DFT results

Crystal & Space group & Case & Functional & Result \\
\hline
Zn$_3$Al$_2$Te$_6$ & C2 & - & DD-r2SCANH with spin-orbit coupling & calculated band gap 2.37 eV \\
Mg$_3$MnNi$_2$(110) surface & Fd$\bar{3}$m & slab: large & DFT-r2SCAN & E$_{ads}$ of COOH (r2SCAN) -2.49 eV; E$_{ads}$ of HCOO (r2SCAN) -3.56 eV; E$_{ads}$(COOH) − E$_{ads}$(HCOO) (r2SCAN) 1.069 eV \\
NaAu$_2$Zn$_3$ & P6/mmm & - & DFT-r2SCAN & B$_0$ 74 GPa \\
Bi2(SeO3)2(SeO4) & C2/c & (310) surface & DFT-r2SCAN & ionization potential 6.76 eV \\